| formula | space group | case | method | remark | result |
|---|---|---|---|---|---|
| Al on Ta's site in amorphous Ta50Si20N30 | - | mean over sites | PBEsol on r2SCAN geometries | not checked against measurements; a learned potential made the glass | substitution energy (against bulk Al and bulk Ta) 0.87 eV |
| graphite(0001) slab | - | one impact of a neutral 56 eV Ar atom, incident along the normal, aimed at a point 0.1 Å from the highest C atom, on a line that passes 0.10 Å from C at the top and 1.36 Å from C at the top, slab at 0 K, depths below the host's highest atom, negative above it | r2SCAN molecular dynamics | the total energy wasn't well conserved; one trajectory, not a mean | kinetic energy of the projectile (at 31.7 fs) 2.33 eV; kinetic energy of the projectile (at 70 fs) 0.58 eV; kinetic energy of the projectile (at 90.1 fs) 4.08 eV; kinetic energy of the projectile (at 104.1 fs) 5.40 eV; kinetic energy of the projectile (at 117.2 fs) 5.66 eV; kinetic energy of the projectile (at 130.4 fs) 5.66 eV |
| ferroelectric orthorhombic HfO2 | - | Ar interstitial defect | r2SCAN | - | distance from the Ar atom to its nearest neighbour, Hf (charge +4) 2.44 Å; distance from the Ar atom to its nearest neighbour, Hf (charge 0) 2.39 Å; distance from the Ar atom to its nearest neighbour, O (charge -1) 2.41 Å; distance from the Ar atom to its nearest neighbour, O (charge -2) 2.40 Å |
| Ir | Fm-3m, #225 | impurity-diffusion jump of one cobalt atom into a neighboring iridium vacancy, hop length 2.72 Å, hop vector (0, 0.5, 0.5) in units of the lattice vectors a, b, c | PBEsol | not checked against measurements; the saddle point is unconfirmed | energy barrier 1.62 eV |
| α-cristobalite SiO2(101) with 4.9 single silanols per nm² | - | reaction O-Hf(C5H5)2Cl* + H2O → O-Hf(C5H5)2(OH)* + HCl (co-reactant's ligand exchange; following O-H* + HfCp2Cl2 → O-Hf(C5H5)2Cl* + HCl; the grafted Hf is bonded to one O of the surface), 1.63 nm² cell | r2SCAN+rVV10 | this method missed its lab check on barriers; a higher saddle may lie on the way | activation barrier (from the adsorbed state) 1.12 eV; transition-state energy (relative to the separated reactants) 0.41 eV; reverse barrier (from an intermediate) 0.49 eV; overall barrier (largest rise from any state to a later one, desorption included) 1.23 eV |
| diamond cubic Si | Fd-3m, #227 | C-vacancy complex, q = -1, point group Cs | r2SCAN | - | mean distance from C to 3 Si neighbours (for the defect's C, 64-site cell, one k-point) 1.873 Å; net spin moment 1 μB |
| gaseous HfF2Cl | - | name: chlorodifluorohafnium | ωB97M-V//ωB97X-D3(BJ) | - | Hf 6s share of the extra electron's orbital in the relaxed anion 53 %; Hf 5d share of the extra electron's orbital in the relaxed anion 41 %; share of the extra electron's orbital in the relaxed anion that lies outside the free atoms' occupied shells 6 %; root-mean-square radius of the extra electron's orbital in the relaxed anion 2.1 Å |
| gas-phase ion-pair formation e⁻ + Al(OMe) → Al⁺ + OCH3⁻ + e⁻ | - | - | CCSD(T)//ωB97X-D3(BJ) | not checked against measurements | thermochemical threshold energy at 0 K 9.51 eV |
| the gas-phase dissociative electron attachment e⁻ + CF3CH=CHF → CF3CHCF⁻ + H | - | parent molecule: (E)-1,3,3,3-tetrafluoropropene | ωB97M-V//ωB97X-D3(BJ) | not checked against measurements | thermochemical threshold energy at 0 K 2.41 eV |
| amorphous oxide of In and Ga in the atomic ratio 3:1 | - | O atom (of a hydroxyl; neighbours In at 2.18 Å (which has 6 O), In at 2.21 Å (5 O), In at 2.24 Å (6 O); H at 0.988 Å; 0.99 Å from the defect) at interstitial H (charge +1; as a hydroxyl; nearest metals In at 2.5 Å, In at 2.6 Å, In at 2.8 Å, In at 2.9 Å and In at 2.9 Å) | LAK with a full core hole on r2SCAN geometries | such values missed their lab check; a learned potential made the glass | shift of the onset of the O K-edge absorption (relative to the same atom without the defect) 2.23 eV; shift of the centroid of the O K-edge absorption (relative to the same atom without the defect) 1.19 eV |
| bare Mo(110) surface | - | surface Mo atom (bonded to H and 10 Mo; level with the adsorbate-free surface's top heavy atom; one of 4 alike) beside reacted SiH2I2 (split into Si (on Mo), 2 × H (on Mo) and 2 × I (on Mo)), adsorption density 0.89 nm⁻² | r2SCAN ΔSCF on r2SCAN+rVV10 geometries | its lab check passed, but had no case like this; other products may be lower | core-level Mo 3d5/2 binding energy (from the Fermi level, calibrated to one measured line) 227.74 eV; core-level Mo 3d5/2 binding-energy shift (relative to the substrate's own line) -0.16 eV; initial-state part of the Mo 3d5/2 shift (relative to the substrate's own line) -0.09 eV; final-state (screening) part of the Mo 3d5/2 shift (relative to the substrate's own line) -0.07 eV |
| interstitial Co in amorphous HfO2 | - | charge state q = +1, lowest-energy site per supercell, averaged over supercells | r2SCAN | this method missed its lab check; a learned potential made the glass | distance from Co to its nearest atom 1.93 Å |
| scandium- and niobium-codoped HfO2, space group Pbcn (No. 60), cation-site fractions 3.12% Sc and 3.12% Nb | - | stress-free, Hf30ScNbO64 SQS supercell, one configuration | r2SCAN+rVV10 | not checked against measurements | energy relative to the polar Pca21 phase 60.6 meV per formula unit |
| β-Si3N4(0001) (6.0 NH2/nm², 6.0 NH/nm²) | - | N atom (in C6H23HfN6Ti; bonded to H, Ti and Hf; donating an H bond to N) of the adsorbed product of the step Hf-N-H* + Ti(NMe2)4 → Hf-N-Ti(NMe2)3* + HNMe2 (earlier: HfCl4 binds at N-H and loses Cl as HCl, then NH3 replaces the grafted group's Cl with NH2, releasing HCl (three times)), adsorption density 0.67 nm⁻² | r2SCAN ΔSCF on r2SCAN+rVV10 geometries | its lab check passed, but had no case like this; the product may have lower forms | core-level N 1s binding energy (from the vacuum level of the adsorbate-free surface, calibrated to one measured line) 399.34 eV; core-level N 1s binding-energy shift (relative to the substrate's own line) -1.08 eV; initial-state part of the N 1s shift (relative to the substrate's own line) -0.68 eV; final-state (screening) part of the N 1s shift (relative to the substrate's own line) -0.40 eV |
| glassy ZrO2 | - | reaction Zr-O + H2O → Zr-OH + H-O of one molecule with one Zr-O bond, one representative bond, d(Zr–O) = 2.05 Å, forming ∠Zr–O–Zr = 98° and 140°, attacked Zr bound to 7 O, leaving O to 3 Zr | PBE0-D3(BJ) on r2SCAN+rVV10 geometries | barely checked against measurements; a learned potential made the glass; other bonds change too; probably about 0.2 eV too low, to judge by coupled cluster on molecules; the search is unsure in glasses with a metal; the attacked bond doesn't fully break | transition-state energy (relative to the free gas and the empty glass) 1.66 eV; activation barrier (from the molecule's lowest state beside the bond) 0.15 eV |
| Co2MoB4 | Immm, #71 | r2SCAN-relaxed structure, a < b < c | HSE06 | - | product ρλ of resistivity and mean free path (constant mean free path, along a) 14.1 ×10⁻¹⁶ Ω m²; product ρλ of resistivity and mean free path (constant mean free path, along b) 10.9 ×10⁻¹⁶ Ω m²; product ρλ of resistivity and mean free path (constant mean free path, along c) 24.2 ×10⁻¹⁶ Ω m²; product ρλ of resistivity and mean free path (constant mean free path, from the conductivity's mean over directions) 14.7 ×10⁻¹⁶ Ω m² |